1. Ru5Ir3Ag2 (Cmmm): PET-OMat-S (machine-learned potential) compression modulus 234 GPa